Computed values

Crystal & Space group & Theory & Volume [Å³ per atom] \\
\hline
Sn$_2$GeSi$_2$ & Imm2 & DFT-r2SCAN & 26.1 \\